{"compound": "amorphous In-Ga-Zn oxide (In:Ga:Zn = 1:4:1)", "system": "Ga atom (bonded to 4 O; 3.51 Å from the defect) at an O vacancy holding one H (charge -1; as H on metal; the missing O was bonded to 2 Ga and 1 Zn; nearest metals Ga at 1.3 Å, Ga at 1.7 Å, Zn at 2.1 Å, Ga at 3.0 Å and Ga at 3.5 Å)", "method": "LAK on r²SCAN geometries", "remark": "such values missed their lab check; a learned potential made the glass; metals trap two of the electrons, and in HSE06 such forms are almost never as stable as charge +1", "quadrupole coupling C_Q of ⁷¹Ga [MHz]": 17.7}
{"compound": "amorphous Ga2O3", "system": "Ga atom (bonded to 6 O at 1.90 to 2.26 Å), defect-free, quenched sample 6", "method": "LAK on r²SCAN geometries", "remark": "such values missed their lab check; a learned potential made the glass", "quadrupole coupling C_Q of ⁷¹Ga [MHz]": -16.3}
{"compound": "amorphous Ga-Zn oxide (Ga:Zn = 2:1)", "system": "Ga atom (bonded to 4 O; 3.26 Å from the defect) at an O vacancy holding two H (charge +2; as one H on metal and a hydroxyl; the missing O was bonded to 2 Ga and 1 Zn; nearest metals Ga at 1.8 Å, Ga at 1.9 Å, Zn at 3.2 Å, Ga at 3.4 Å and Ga at 3.5 Å)", "method": "HSE06 on r²SCAN geometries", "remark": "such values missed their lab check; a learned potential made the glass", "quadrupole coupling C_Q of ⁷¹Ga [MHz]": -13.3}
{"compound": "amorphous Ga-Zn-O with Ga:Zn = 5:1", "system": "Ga atom (bonded to 4 O at 1.84 to 1.96 Å), defect-free, quenched sample 4", "method": "LAK on r²SCAN geometries", "remark": "such values missed their lab check; a learned potential made the glass", "quadrupole coupling C_Q of ⁷¹Ga [MHz]": 31.1}
{"compound": "amorphous In-Ga-O with In:Ga = 2:1", "system": "Ga atom (bonded to 4 O; 2.15 Å from the defect) at an O vacancy (charge +2; the missing O was bonded to 3 Ga; nearest metals Ga at 2.2 Å, Ga at 2.5 Å, Ga at 2.6 Å, Ga at 2.8 Å and Ga at 3.1 Å)", "method": "HSE06 on r²SCAN geometries", "remark": "such values missed their lab check; a learned potential made the glass; the structure isn't a minimum in HSE06", "quadrupole coupling C_Q of ⁷¹Ga [MHz]": -15.9}
{"compound": "amorphous In-Ga-Zn oxide (In:Ga:Zn = 1:3:2)", "system": "Ga atom (bonded to 4 O; 3.33 Å from the defect) at an O vacancy holding one H (charge -1; as H on metal; the missing O was bonded to 2 Ga and 1 Zn; nearest metals Ga at 1.5 Å, Ga at 1.7 Å, Zn at 2.3 Å, Ga at 3.2 Å and Ga at 3.3 Å)", "method": "HSE06 on r²SCAN geometries", "remark": "such values missed their lab check; a learned potential made the glass; metals trap two of the electrons, and in HSE06 such forms are almost never as stable as charge +1", "quadrupole coupling C_Q of ⁷¹Ga [MHz]": -8.0}
{"compound": "amorphous In-Ga-O with In:Ga = 1:1", "system": "Ga atom (bonded to 5 O; 3.53 Å from the defect) at an O vacancy holding one H (charge -1; as H on metal; the missing O was bonded to 3 In and 1 Ga; nearest metals Ga at 1.7 Å, In at 2.0 Å, In at 2.4 Å, In at 2.7 Å and In at 2.9 Å)", "method": "r²SCAN", "remark": "such values missed their lab check; a learned potential made the glass; the structure isn't a minimum in HSE06; it may ionize in a larger cell; metals trap two of the electrons, and in HSE06 such forms are almost never as stable as charge +1", "quadrupole coupling C_Q of ⁷¹Ga [MHz]": -20.3, "field-gradient asymmetry η": 0.84}
{"compound": "amorphous In-Ga-O with In:Ga = 1:5", "system": "Ga atom (bonded to 5 O at 1.84 to 2.10 Å), defect-free, quenched sample 6", "method": "r²SCAN with semicore states", "remark": "such values missed their lab check; a learned potential made the glass", "quadrupole coupling C_Q of ⁷¹Ga [MHz]": -15.1}
{"compound": "amorphous InGaZnO_x (In/Ga/Zn molar ratio 2/1/2)", "system": "Ga atom (bonded to 4 O; to 5 O without the defect; 2.10 Å from the defect) at an O vacancy (charge 0; the missing O was bonded to 2 In and 2 Ga; nearest metals In at 1.9 Å, Ga at 2.1 Å, Ga at 2.2 Å, In at 2.4 Å and Zn at 2.9 Å)", "method": "LAK on r²SCAN geometries", "remark": "such values missed their lab check; a learned potential made the glass; it may ionize in a larger cell", "quadrupole coupling C_Q of ⁷¹Ga [MHz]": 30.8}
{"compound": "amorphous InGaZnO_x (In/Ga/Zn molar ratio 3/2/1)", "system": "Ga atom (bonded to 4 O; to 6 O without the defect; 2.49 Å from the defect) at an O vacancy (charge +2; the missing O was bonded to 1 In, 2 Ga and 1 Zn; nearest metals Zn at 2.4 Å, Ga at 2.5 Å, In at 2.8 Å, Ga at 2.9 Å and Ga at 3.5 Å)", "method": "LAK on r²SCAN geometries", "remark": "such values missed their lab check; a learned potential made the glass", "quadrupole coupling C_Q of ⁷¹Ga [MHz]": -13.6}
{"compound": "amorphous In-Ga-O with In:Ga = 1:2", "system": "Ga atom (bonded to 4 O; 3.20 Å from the defect) at an O vacancy holding one H (charge +1; as H on metal; the missing O was bonded to 3 Ga; nearest metals Ga at 1.9 Å, Ga at 2.3 Å, Ga at 2.7 Å, Ga at 2.9 Å and Ga at 2.9 Å)", "method": "HSE06 on r²SCAN geometries", "remark": "such values missed their lab check; a learned potential made the glass", "quadrupole coupling C_Q of ⁷¹Ga [MHz]": -21.2}
{"compound": "amorphous Ga-Zn-O with Ga:Zn = 1:1", "system": "Ga atom (bonded to 4 O at 1.80 to 1.89 Å), defect-free, quenched sample 4", "method": "r²SCAN with semicore states", "remark": "such values missed their lab check; a learned potential made the glass", "quadrupole coupling C_Q of ⁷¹Ga [MHz]": 20.4}